HfSiO4 (hafnium orthosilicate) (space group I4_1/amd), vacancy–lanthanum complex (VO–LaHf), charge -2, spin 1/2, about Cs symmetry, nucleus: Hf with 8 O at 2.09 to 2.35 Å, 3.54 Å from the atom with the most spin by r²SCAN on HSE06 geometries (remark: hardly checked against measurements for such a metal; the orbital term is left out, and may be large; the isotropic part lacks core polarization) → isotropic ¹⁷⁷Hf hyperfine coupling a 10.5 MHz, axial ¹⁷⁷Hf hyperfine coupling b (A∥ = a + 2b) -0.33 MHz
monoclinic HfO2 (space group P21/c), C on O's site next to Zr on Hf's site, charge +3, spin 1/2, on the O site with 3 Hf at a mean 2.08 Å, about C1 symmetry, nucleus: Hf with 6 O at 2.03 to 2.28 Å and 1 C at 2.45 Å, 2.45 Å from the atom with the most spin by PBEsol on HSE06 geometries (remark: the isotropic part lacks core polarization) → isotropic ¹⁷⁷Hf hyperfine coupling a 60.2 MHz, axial ¹⁷⁷Hf hyperfine coupling b (A∥ = a + 2b) 6.90 MHz